| Crystal | Space group | Case | Functional | Remark | Ionisation energy [eV] |
|---|---|---|---|---|---|
| MgTi3O6(11-20) slab | R-3 | 10.3 Å thick | r2SCAN+rVV10 | - | 4.16 |
| SnGe3Se3Te(11-20) slab | R3m | 4.0 Å thick | HSE | - | 5.23 |
| TeP2O6F2 | P-3 | sheet, 1 layer | mTASK | - | 7.11 |
| RbAuSeS2(010) slab | C2/c | 12.4 Å thick | LDA | - | 4.49 |
| BiSbSeTe2 | - | two-dimensional (2D) nanosheet | r2SCAN-L | doubtful | 5.27 |
| Ca2PbSnO6(010) slab | P21/c | 11.6 Å thick | LDA | - | 6.50 |
| Ba2SeH2(10-11) slab | P-3m1 | 17.3 Å thick | HISS | - | 3.59 |
| CdSiSb2 | - | thin (110)-oriented layer, slab thickness of about 9 Å, indexed in the ordered cell, Sb atoms nearest the surface replaced with As | HISS | - | 5.41 |
| At | Cmce | two-dimensional (2D) nanosheet, 3-layer-thick film | MGGAC | - | 6.08 |
| Hf2Pt2S3Se5 | - | As incorporated on the S sublattice (site 1 of 3) in a sheet, 1 out of 9 | r²SCAN | - | 5.88 |
| BaPbCl4 | P4/mmm | (101) surface, 4.1 Å film | GGA-PBEsol | - | 6.82 |
| tetragonal MgF2(110) slab | - | 16.4 Å thick | LDA | - | 9.21 |